We ran hybrid DFT (HSE06) on hexagonal lanthanum oxysulfide and found that its lattice thermal conductivity in HSE06 at 300 K in the best direction is 11.27 W/(m K).